With GGA-PBEsol, we obtain for Zr at the Σ7 (321)[-111] symmetric tilt grain boundary in bcc Mo (one solute atom per 0.93 nm²) (remark: only its sign in r2SCAN was checked against measurements) a Rice-Wang ΔW_sep per solute, most favorable free-surface site on either side of the fracture (< 0 embrittling) of -0.14 eV.
With RPBE, we obtain for Bi-doped Σ3 (111)[11̄0] symmetric tilt grain boundary of fcc Cu (one solute per 0.66 nm² of boundary area) (remark: only its sign in r2SCAN was checked against measurements) a Rice-Wang ΔW_sep per solute, most favorable free-surface site on either side of the fracture (< 0 embrittling) of -2.28 eV.